DFT results

Q: What does HSE06+D3(BJ) give for WV2SnS8 in P2/m (remark: doubtful: the cell isn't fully relaxed)?
A: The average volume per atom is 18 Å^3/atom.

Q: What does PBEsol give for CaGa2Te4 in Cccm?
A: The E_f is -0.7 eV atom⁻¹.